Simulation summary

transition-state theory on optB88-vdW//r2SCAN+rVV10 run on amorphous SiO2 surface with an OH density of 4.1 nm⁻², reaction C6H4N3* + H* → benzotriazole at a full inhibitor layer of benzotriazole (bound by benzotriazole + OH* → C6H4N3* + H2O; 2.1 per nm²), 1.45 nm² supercell (remark: r2SCAN+rVV10 missed its lab check on layers' densities and losses; one patch of a glass that a learned potential made; the saddle covers only part of the step; the slab has a lower form) finished: Arrhenius activation energy of the forward reaction (250 °C) = 1.71 eV, log10 of the rate constant of the forward reaction in s⁻¹ (250 °C) = -3.6, log10 of the reverse rate constant in s⁻¹ (250 °C) = 12.7
transition-state theory on HSE06-D3(BJ)//r2SCAN+rVV10 run on amorphous Al2O3 with 7.2 OH per nm², reaction [C4H12NSi]* + Mo(PhEt)2 → [C4H12NSi]Mo(PhEt)* + PhEt (Mo(PhEt)2 = bis(ethylbenzene)molybdenum) at a full inhibitor layer of bis(dimethylamino)dimethylsilane (bound by SiMe2(NMe2)2 + H* → SiC4H12N* + C2H7N; 1.8 per nm²), less one molecule per cell,, 1.11 nm² cell, gas at 10 Pa (remark: not checked against measurements; crowded by its periodic images; from a constrained structure, not a true saddle; one patch of a glass that a learned potential made; the slab has a lower form; with estimated vibrations) finished: log10 of the rate constant of the reaction from the adsorbed state in s⁻¹ (250 °C) = -19.5
RPBE run on diffusion of the Al self-interstitial along the Σ9 (221)[1-10] symmetric tilt grain boundary in CsCl-type RuAl (remark: not checked against measurements; the defect's lowest form includes an antisite, and might come apart) finished: segregation energy from the same defect in bulk RuAl (negative if bound) = -4.78 eV
transition-state theory on RPBE//r2SCAN+rVV10 run on clean GaAs(110), reaction PH3(g) → PH2* + H* (dissociative adsorption; PH2 goes to the Ga atom and H to the As atom) at two bonded surface atoms (bare Ga and bare As), 1.35 nm² cell (remark: r2SCAN+rVV10 missed its lab check on barriers) finished: log10 of the rate of crossing the barrier in s⁻¹ (from the gas at 1 Torr, per free site, 400 °C) = -6.3, log10 of the rate of crossing the barrier in s⁻¹ (from the gas at 1 Torr, per free site, 550 °C) = -4.7, log10 of the rate of crossing the barrier in s⁻¹ (from the gas at 1 Torr, per free site, 700 °C) = -3.5
r2SCAN+rVV10 run on (2×1) Si(100) with one hydrogen atom chemisorbed on each atom of the surface dimers, etch step (*Si)2(*SiH)CH + H(g) → (*Si)2CH2 + *SiH• (H• breaking the C-Si dimer bond, from the C side; C in place of the reacting Si atom), 1.18 nm² surface cell (remark: its k-points omit Γ, so the gap may be too wide) finished: highest occupied level of the slab (before the step, relative to vacuum) = -5.20 eV, lowest unoccupied level of the slab (before the step, relative to vacuum) = -3.56 eV, highest occupied level of the slab (after the step, with any gaseous product gone, relative to vacuum) = -5.07 eV, lowest unoccupied level of the slab (after the step, with any gaseous product gone, relative to vacuum) = -3.80 eV
HSE06 on r2SCAN geometries run on amorphous In-Zn oxide (In:Zn = 1:5), Zn atom (bonded to 4 O; 2.67 Å from the defect) at an O vacancy holding one H (charge +1; as H on metal; the missing O was bonded to 1 In and 4 Zn; nearest metals Zn at 1.8 Å, Zn at 2.2 Å, In at 2.2 Å, Zn at 2.6 Å and Zn at 2.7 Å) (remark: such values missed their lab check; a learned potential made the glass) finished: quadrupole coupling C_Q of ⁶⁷Zn = -17.1 MHz
PBE0-D3(BJ)//ωB97X-D3(BJ) run on gas-phase dissociative ionization e⁻ + SiF3(OPh) → SiF2(OPh)⁺ + F + 2 e⁻ (remark: not checked against measurements) finished: thermochemical threshold energy at 0 K = 14.70 eV
r²SCAN run on B in hcp Ru at the symmetric tilt grain boundary with boundary plane (11-21) and rotation axis [1-100], solute on the Ru site 0.5 Å away from the interface plane, boundary area of 0.84 nm² per solute atom (remark: this method missed its lab check) finished: segregation energy from an interstitial site in bulk Ru (negative if bound) = -0.07 eV
transition-state theory on HSE06-D3(BJ)//r2SCAN+rVV10 run on amorphous Ta2O5 with 4.7 OH per nm², reaction [C2H3O2]* + Ru(tmm)(CO)3 → [C2H3O2]Ru(tmm)(CO)2* + CO (Ru(tmm)(CO)3 = tricarbonyl(trimethylenemethane)ruthenium) at a full inhibitor layer of acetic acid (bound by AcOH + OH* → C2H3O2* + H2O; 3.9 per nm²), less one molecule per cell,, 1.27 nm² cell, gas at 10 Pa (remark: not checked against measurements; one patch of a glass that a learned potential made; the slab has a lower form; with estimated vibrations) finished: Arrhenius activation energy of desorption of the gaseous product (250 °C) = 0.17 eV, log10 of the rate constant of desorption of the gaseous product in s⁻¹ (250 °C) = 12.7
HSE run on wurtzite-structure GaN containing 4.17 at.% lithium and 4.17 at.% phosphorus relative to total cations, zero external stress, random alloy modelled by one Ga44Li2P2N48 SQS, no domain walls (remark: the same calculation in r2SCAN+rVV10 missed its lab check) finished: piezoelectric constant d33 = 2.6 pm/V, piezoelectric constant d31 = -1.4 pm/V, piezoelectric constant d15 = -2.9 pm/V, piezoelectric constant d33,f of a clamped film (along c) = 1.94 pm/V
harmonic transition-state theory on optB88-vdW//rev-vdW-DF2 run on H elimination from adsorbed cyclo[CCHCHCHCH] to adsorbed cyclo[CCCHCHCH] plus adsorbed H on the Al-terminated Al3Ta(110) surface (remark: the same calculation in rev-vdW-DF2 missed its lab check on barriers) finished: log10 of the forward rate constant in s⁻¹ (200 °C) = 1.2, log10 of the forward rate constant in s⁻¹ (300 °C) = 3.3, log10 of the forward rate constant in s⁻¹ (400 °C) = 4.8, log10 of the backward rate constant in s⁻¹ (300 °C, per site at unit coverages) = 7.6
r²SCAN run on asymmetric 46.8° grain boundary (1 -12 8)/(14 -3 2) (Σ19) in CsCl-type NiAl finished: excess volume per area = 0.37 Å, shortest Al-Al distance = 2.54 Å, shortest Al-Ni distance = 2.30 Å, shortest Ni-Ni distance = 2.33 Å
B3LYP-D4/C-PCM with 12 explicit outer waters run on aqueous species TeO2(HO2)(OH)3²⁻, octahedral, singlet, ligand bound by 1 O, protonated at O; ligand, in any protonation state: peroxide finished: mean bond length from Te to the ligand's O = 2.096 Å, mean bond length from Te to oxo = 1.890 Å, mean bond length from Te to hydroxide = 2.016 Å, number of hydrogen bonds donated to the outer waters = 3, number of hydrogen bonds accepted from the outer waters = 10
r2SCAN+rVV10 run on Al(NMe2)3 adsorbed on bare C54-TiSi2(001), coverage 0.64 per nm², intact (remark: the thin slab distorts; the surface is metastable, as it has a lower form) finished: largest change in C-H bond length on adsorption = 0.019 Å
HSE06 ΔSCF on r2SCAN+rVV10 geometries run on (0001)-oriented wurtzite-phase ZnO, surface-hydroxylated to 5.6 bridging OH groups/nm², C atom (in C2H5S; bonded to 2 H, C and S) of reacted EtSH (split into C2H5S (on Zn) and H (on O)), 0.92 nm⁻² coverage (remark: not checked against measurements; the slab has an unscreened polarization field; other products may be lower) finished: core-level C 1s binding-energy shift (relative to C bonded to 2 H, C and S in gaseous EtSH) = -2.65 eV
HSE run on defect of charge +2 consisting of holes self-trapped as a peroxide in non-crystalline InGaZnO4, on atoms within a few Å of an O site at the top of the valence band, originally bonded to Zn at 1.97 Å, Ga at 1.99 Å, In at 2.13 Å, Zn at 2.16 Å (remark: a learned potential made the glass; not checked against measurements, and a related check on crystals missed; one site in one model) finished: transition level below conduction band (+2/0) = 1.59 eV, transition level above valence band (+2/0) = 0.99 eV
HSE run on F-for-O substitution in the TiN(001)/a-HfO2/TiN(001) stack (excess O: 5.2 nm⁻²), interface 1, 1.9 Å from the electrode's outermost plane, site bonded to 1 Hf and 1 Ti, 8.6×10¹³ /cm² (remark: one site in one model; only its sign was checked against measurements) finished: shift of the electron barrier (positive if the effective work function rises) = -0.11 eV
DFT-LDA run on polar orthorhombic (Pca21) ZrO2 with Nd on 6.25% of the cation sites and compensating vacancies on 1.56% of the O sites, (001) film, +2% biaxial strain, Zr30Nd2O63 SQS cell, single domain, axis 1 = long axis, axis 3 ∥ P (fluorite reference) (remark: not checked against measurements) finished: elastic constant C44 = 77 GPa, elastic constant C55 = 67 GPa, elastic constant C66 = 95 GPa
rev-vdW-DF2 run on MoO(OH) adsorbed on Si-terminated tetragonal MoSi2(112) (remark: this method missed its lab check; some starts fell apart, so it may be short-lived) finished: formation energy (against Mo(s), H2O(g) and H2(g)) = -1.67 eV
transition-state theory on r2SCAN+rVV10 run on clean Mo(110) surface, reaction MoO2(acac)2 → C10H13MoO6* + H* (by C-H scission; MoO2(acac)2 = bis(acetylacetonato)dioxomolybdenum) at a full inhibitor layer of acetylacetone (enol) (bound by Hacac → C5H7O2* + ½ H2; 3.3 per nm²), at a gas pressure of 10 Pa, in a 1.54 nm² simulation cell (remark: not checked against measurements; an unconfirmed saddle; with estimated vibrations) finished: log10 of the prefactor of the reaction from the adsorbed state in s⁻¹ (250 °C) = 9.4, log10 of the rate constant of the reaction from the adsorbed state in s⁻¹ (250 °C) = -9.8
LAK run on Ge1 I1 La1 (space group P-3m1, No. 164), r2SCAN-optimized geometry (remark: without dispersion, so weakly bound layers or chains may lie too far apart) finished: product ρλ of resistivity and mean free path (constant mean free path, along a) = 24.8 ×10⁻¹⁶ Ω m², product ρλ of resistivity and mean free path (constant mean free path, along c) = 2150 ×10⁻¹⁶ Ω m², product ρλ of resistivity and mean free path (constant mean free path, from the conductivity's mean over directions) = 37.0 ×10⁻¹⁶ Ω m²
r2SCAN+rVV10//rev-vdW-DF2 run on adlayer of vtms on Cu(111), 1.41 nm² cell, vtms: vinyltrimethylsilane, SiC5H12 (remark: not checked against measurements) finished: mean adsorption energy per adsorbate (negative if bound) (0.7 per nm²) = -0.94 eV, mean adsorption energy per adsorbate (negative if bound) (1.4 per nm²) = -0.93 eV, mean adsorption energy per adsorbate (negative if bound) (2.1 per nm²) = -0.94 eV
PBEsol ΔSCF on r2SCAN geometries run on zinc-blende InP (space group F-43m, No. 216), C replacing P, charge -1, atom: P with 4 In at 2.55 to 2.61 Å, 4.1 Å from the defect (remark: such values missed their lab check, which had only other elements; one k-point can split like atoms by about 0.3 eV) finished: core-level P 2p binding-energy shift (relative to the perfect crystal) = -0.28 eV
optB88-vdW//rev-vdW-DF2 run on NO* → N* + O* on the Si-terminated PtSi(011) surface (b < a < c setting) (remark: not checked against measurements; the surface itself rearranges) finished: reaction energy (each species adsorbed separately) = -1.87 eV